First-principles data

Q: What does scalar-relativistic ωB97M-V give for an isolated neutral F–V atom pair (lowest-energy state found, separate α and β spatial orbitals) (remark: unlike r2SCAN's)?
A: The number of unpaired electrons (n_α − n_β) at r = 0.125 Å is 0.00, the number of unpaired electrons (n_α − n_β) at r = 0.15 Å is 0.00, the number of unpaired electrons (n_α − n_β) at r = 0.5 Å is 2, the number of unpaired electrons (n_α − n_β) at r = 1.3 Å is 2 and the number of unpaired electrons (n_α − n_β) at r = 1.4 Å is 2.

Q: What does scalar-relativistic Hartree-Fock give for an isolated neutral C–Na atom pair (lowest-energy state found, separate α and β spatial orbitals) (remark: unlike r2SCAN's)?
A: The number of unpaired electrons (n_α − n_β) at r = 0.8 Å is 3, the number of unpaired electrons (n_α − n_β) at r = 0.9 Å is 3 and the number of unpaired electrons (n_α − n_β) at r = 1 Å is 3.

Task: estimate the scalar-relativistic Hartree-Fock result for an isolated neutral V–Co atom pair (lowest-energy state found, separate α and β spatial orbitals) (remark: unlike r2SCAN's).
Answer: number of unpaired electrons (n_α − n_β) at r = 1.1 Å 0.00 and number of unpaired electrons (n_α − n_β) at r = 1.8 Å 0.00

Task: estimate the scalar-relativistic r2SCAN result for an isolated pair of neutral Kr and Tl atoms (lowest electronic state found, spin-unrestricted).
Answer: number of unpaired electrons (n_α − n_β) at r = 1.4 Å 1, number of unpaired electrons (n_α − n_β) at r = 1.5 Å 1, number of unpaired electrons (n_α − n_β) at r = 1.6 Å 1, number of unpaired electrons (n_α − n_β) at r = 1.8 Å 1, number of unpaired electrons (n_α − n_β) at r = 2 Å 1 and number of unpaired electrons (n_α − n_β) at r = 2.2 Å 1

Q: What does scalar-relativistic MP2 give for an isolated neutral Al–W atom pair (lowest-energy state found, separate α and β spatial orbitals) (remark: unlike r2SCAN's)?
A: The number of unpaired electrons (n_α − n_β) at r = 0.6 Å is 3, the number of unpaired electrons (n_α − n_β) at r = 0.7 Å is 3, the number of unpaired electrons (n_α − n_β) at r = 0.8 Å is 3, the number of unpaired electrons (n_α − n_β) at r = 1.1 Å is 1 and the number of unpaired electrons (n_α − n_β) at r = 1.8 Å is 5.

Task: estimate the scalar-relativistic LDA result for an isolated neutral N–Mo atom pair (lowest-energy state found, separate α and β spatial orbitals) (remark: unlike r2SCAN's).
Answer: number of unpaired electrons (n_α − n_β) at r = 0.9 Å 1

Task: estimate the scalar-relativistic MP2 result for an isolated pair of neutral Si and Co atoms (lowest electronic state found, spin-unrestricted) (remark: less sure, as one determinant describes the pair poorly; unlike r2SCAN's).
Answer: number of unpaired electrons (n_α − n_β) at r = 1.8 Å 3 and number of unpaired electrons (n_α − n_β) at r = 2 Å 3

Task: estimate the scalar-relativistic CCSD(T) result for an isolated neutral Zr–Pd atom pair (lowest-energy state found, separate α and β spatial orbitals) (remark: unlike r2SCAN's).
Answer: number of unpaired electrons (n_α − n_β) at r = 0.45 Å 2 and number of unpaired electrons (n_α − n_β) at r = 0.5 Å 2

Task: estimate the scalar-relativistic LDA result for an isolated pair of neutral B and W atoms (lowest electronic state found, spin-unrestricted) (remark: unlike r2SCAN's).
Answer: number of unpaired electrons (n_α − n_β) at r = 1.2 Å 1

Q: What does scalar-relativistic ωB97M-V give for an isolated pair of neutral Zr and Tc atoms (lowest electronic state found, spin-unrestricted) (remark: unlike r2SCAN's)?
A: The number of unpaired electrons (n_α − n_β) at r = 0.4 Å is 3.

Task: estimate the scalar-relativistic LDA result for an isolated neutral C–Kr atom pair (lowest-energy state found, separate α and β spatial orbitals) (remark: unlike r2SCAN's).
Answer: number of unpaired electrons (n_α − n_β) at r = 0.3 Å 0.00, number of unpaired electrons (n_α − n_β) at r = 0.45 Å 0.00 and number of unpaired electrons (n_α − n_β) at r = 0.5 Å 0.00

Q: What does scalar-relativistic Hartree-Fock give for an isolated neutral Si–Ni atom pair (lowest-energy state found, separate α and β spatial orbitals) (remark: unlike r2SCAN's)?
A: The number of unpaired electrons (n_α − n_β) at r = 1.6 Å is 4 and the number of unpaired electrons (n_α − n_β) at r = 1.8 Å is 4.

Task: estimate the scalar-relativistic r2SCAN result for an isolated pair of neutral Na and Sr atoms (lowest electronic state found, spin-unrestricted).
Answer: number of unpaired electrons (n_α − n_β) at r = 1.8 Å 1, number of unpaired electrons (n_α − n_β) at r = 2 Å 1, number of unpaired electrons (n_α − n_β) at r = 2.2 Å 1, number of unpaired electrons (n_α − n_β) at r = 2.4 Å 1, number of unpaired electrons (n_α − n_β) at r = 2.6 Å 1 and number of unpaired electrons (n_α − n_β) at r = 2.8 Å 1

Q: What does scalar-relativistic r2SCAN give for an isolated pair of neutral Si and Ti atoms (lowest electronic state found, spin-unrestricted)?
A: The number of unpaired electrons (n_α − n_β) at r = 2 Å is 2.

Q: What does scalar-relativistic ωB97M-V give for an isolated neutral Si–Ag atom pair (lowest-energy state found, separate α and β spatial orbitals) (remark: unlike r2SCAN's)?
A: The number of unpaired electrons (n_α − n_β) at r = 1.4 Å is 1 and the number of unpaired electrons (n_α − n_β) at r = 1.5 Å is 1.

Task: estimate the scalar-relativistic CCSD(T) result for an isolated neutral O–Cr atom pair (lowest-energy state found, separate α and β spatial orbitals) (remark: unlike r2SCAN's).
Answer: number of unpaired electrons (n_α − n_β) at r = 0.125 Å 0.00, number of unpaired electrons (n_α − n_β) at r = 0.15 Å 0.00, number of unpaired electrons (n_α − n_β) at r = 1.2 Å 2 and number of unpaired electrons (n_α − n_β) at r = 1.3 Å 2

Q: What does scalar-relativistic CCSD(T) give for an isolated neutral Mn–Fe atom pair (lowest-energy state found, separate α and β spatial orbitals) (remark: less sure, as one determinant describes the pair poorly; unlike r2SCAN's)?
A: The number of unpaired electrons (n_α − n_β) at r = 1.4 Å is 1.

Task: estimate the scalar-relativistic r2SCAN result for an isolated neutral In–Hg atom pair (lowest-energy state found, separate α and β spatial orbitals).
Answer: number of unpaired electrons (n_α − n_β) at r = 1 Å 1, number of unpaired electrons (n_α − n_β) at r = 1.1 Å 1, number of unpaired electrons (n_α − n_β) at r = 1.2 Å 3, number of unpaired electrons (n_α − n_β) at r = 1.3 Å 3, number of unpaired electrons (n_α − n_β) at r = 1.4 Å 3 and number of unpaired electrons (n_α − n_β) at r = 1.5 Å 1

Q: What does scalar-relativistic r2SCAN give for an isolated neutral Kr–Au atom pair (lowest-energy state found, separate α and β spatial orbitals)?
A: The number of unpaired electrons (n_α − n_β) at r = 0.8 Å is 1, the number of unpaired electrons (n_α − n_β) at r = 0.9 Å is 1, the number of unpaired electrons (n_α − n_β) at r = 1 Å is 1, the number of unpaired electrons (n_α − n_β) at r = 1.1 Å is 1, the number of unpaired electrons (n_α − n_β) at r = 1.2 Å is 1 and the number of unpaired electrons (n_α − n_β) at r = 1.3 Å is 1.

Q: What does scalar-relativistic Hartree-Fock give for an isolated neutral Tc–Ru atom pair (lowest-energy state found, separate α and β spatial orbitals) (remark: unlike r2SCAN's)?
A: The number of unpaired electrons (n_α − n_β) at r = 0.4 Å is 3, the number of unpaired electrons (n_α − n_β) at r = 0.45 Å is 3, the number of unpaired electrons (n_α − n_β) at r = 0.8 Å is 5, the number of unpaired electrons (n_α − n_β) at r = 0.9 Å is 5, the number of unpaired electrons (n_α − n_β) at r = 1.1 Å is 5 and the number of unpaired electrons (n_α − n_β) at r = 1.2 Å is 5.

Q: What does scalar-relativistic MP2 give for an isolated neutral O–Hg atom pair (lowest-energy state found, separate α and β spatial orbitals) (remark: unlike r2SCAN's)?
A: The number of unpaired electrons (n_α − n_β) at r = 2 Å is 0.00.

Q: What does scalar-relativistic MP2 give for an isolated neutral Be–Sr atom pair (lowest-energy state found, separate α and β spatial orbitals) (remark: unlike r2SCAN's)?
A: The number of unpaired electrons (n_α − n_β) at r = 0.3 Å is 2.

Task: estimate the scalar-relativistic ωB97M-V result for an isolated neutral Mg–Lu atom pair (lowest-energy state found, separate α and β spatial orbitals) (remark: unlike r2SCAN's).
Answer: number of unpaired electrons (n_α − n_β) at r = 2 Å 3, number of unpaired electrons (n_α − n_β) at r = 2.2 Å 3 and number of unpaired electrons (n_α − n_β) at r = 2.4 Å 1

Q: What does scalar-relativistic r2SCAN give for an isolated neutral Mg–Te atom pair (lowest-energy state found, separate α and β spatial orbitals)?
A: The number of unpaired electrons (n_α − n_β) at r = 1.3 Å is 0.00, the number of unpaired electrons (n_α − n_β) at r = 1.4 Å is 0.00, the number of unpaired electrons (n_α − n_β) at r = 1.5 Å is 0.00, the number of unpaired electrons (n_α − n_β) at r = 1.6 Å is 0.00, the number of unpaired electrons (n_α − n_β) at r = 1.8 Å is 0.00 and the number of unpaired electrons (n_α − n_β) at r = 2 Å is 0.00.

Task: estimate the scalar-relativistic r2SCAN result for an isolated neutral Li–Hg atom pair (lowest-energy state found, separate α and β spatial orbitals).
Answer: number of unpaired electrons (n_α − n_β) at r = 0.4 Å 1, number of unpaired electrons (n_α − n_β) at r = 0.45 Å 1, number of unpaired electrons (n_α − n_β) at r = 0.5 Å 1, number of unpaired electrons (n_α − n_β) at r = 0.6 Å 1, number of unpaired electrons (n_α − n_β) at r = 0.7 Å 1 and number of unpaired electrons (n_α − n_β) at r = 0.8 Å 1

Q: What does scalar-relativistic MP2 give for an isolated pair of neutral P and V atoms (lowest electronic state found, spin-unrestricted) (remark: less sure, as one determinant describes the pair poorly; unlike r2SCAN's)?
A: The number of unpaired electrons (n_α − n_β) at r = 1.1 Å is 2.

Q: What does scalar-relativistic Hartree-Fock give for an isolated neutral P–Re atom pair (lowest-energy state found, separate α and β spatial orbitals) (remark: unlike r2SCAN's)?
A: The number of unpaired electrons (n_α − n_β) at r = 0.4 Å is 2, the number of unpaired electrons (n_α − n_β) at r = 0.6 Å is 2, the number of unpaired electrons (n_α − n_β) at r = 0.9 Å is 2, the number of unpaired electrons (n_α − n_β) at r = 1.4 Å is 2, the number of unpaired electrons (n_α − n_β) at r = 1.5 Å is 2 and the number of unpaired electrons (n_α − n_β) at r = 1.6 Å is 2.

Task: estimate the scalar-relativistic r2SCAN result for an isolated neutral Zn–Hf atom pair (lowest-energy state found, separate α and β spatial orbitals) (remark: spin-contaminated, so the true ground state's may differ).
Answer: number of unpaired electrons (n_α − n_β) at r = 0.35 Å 2, number of unpaired electrons (n_α − n_β) at r = 2.2 Å 2 and number of unpaired electrons (n_α − n_β) at r = 2.4 Å 2

Q: What does scalar-relativistic r2SCAN give for an isolated neutral Rb–Os atom pair (lowest-energy state found, separate α and β spatial orbitals)?
A: The number of unpaired electrons (n_α − n_β) at r = 2.4 Å is 3 and the number of unpaired electrons (n_α − n_β) at r = 2.6 Å is 3.

Q: What does scalar-relativistic r2SCAN give for an isolated neutral Ge–Tl atom pair (lowest-energy state found, separate α and β spatial orbitals) (remark: spin-contaminated, so the true ground state's may differ)?
A: The number of unpaired electrons (n_α − n_β) at r = 0.35 Å is 1.

Q: What does scalar-relativistic PBE0 give for an isolated neutral C–O atom pair (lowest-energy state found, separate α and β spatial orbitals) (remark: unlike r2SCAN's)?
A: The number of unpaired electrons (n_α − n_β) at r = 0.25 Å is 0.00.

Q: What does scalar-relativistic r2SCAN give for an isolated pair of neutral N and Hf atoms (lowest electronic state found, spin-unrestricted)?
A: The number of unpaired electrons (n_α − n_β) at r = 0.5 Å is 3, the number of unpaired electrons (n_α − n_β) at r = 0.6 Å is 3, the number of unpaired electrons (n_α − n_β) at r = 0.7 Å is 3, the number of unpaired electrons (n_α − n_β) at r = 0.8 Å is 3, the number of unpaired electrons (n_α − n_β) at r = 1 Å is 1 and the number of unpaired electrons (n_α − n_β) at r = 1.1 Å is 1.